First-principles data

r²SCAN+rVV10 predicts that a shorted capacitor of wurtzite Al0.67Sc0.33N (0001) between Pt(111) electrodes (8 cation planes thick, ordered alloy with zigzag chains of the rarer cation, fcc Pt strained to fit the film, abrupt single-domain model, polarized from bottom to top, with one N moved from the film's outermost layer into the electrode at the top interface, one per 55 Å², neutral cell, planes counted from the interface that the polarization points away from) (remark: not checked against measurements) has a layer-resolved defect-induced band shift vs. EF (cation layer 7) of -0.81 eV and a layer-resolved defect-induced band shift vs. EF (cation layer 8) of -0.61 eV.